Simulation summary

formula	symmetry	case	method	remark	distance from the W atom to its nearest neighbour, O (charge +1) [Å]	distance from the W atom to its nearest neighbour, O (charge 0) [Å]
rhombohedral LaAlO₃	R3̄c	tungsten in an interstitial position	r2SCAN	this charge state isn't settled	2.05	2.06